| crystal | symmetry | system | theory | remark | result |
|---|---|---|---|---|---|
| InBa5 | P4/mmm | -2.4% equibiaxial strain in (100) | hybrid DFT (HSE06) | - | electronic density of states near the Fermi level (within about 0.2 eV) 1.207 states/eV per atom; E_strain 5.476 meV/atom; mean in-plane stress σ∥ (positive = tensile) -0.598 GPa |
| Au2AsPS8 | C2 | - | DFT (r2SCAN) | doubtful | mean clamped-ion dielectric constant 7.700; direction-averaged n(0) 2.775 |
| Ga7NSb6 | I-4m2 | - | PET-OMAD-S (machine-learned potential) | - | V/N 25.3 Å³/atom |
| AlB2P3 | P3m1 | under 2.5 GPa | hybrid DFT (HSE06) | doubtful | theoretical Eg^dir 1.552 eV |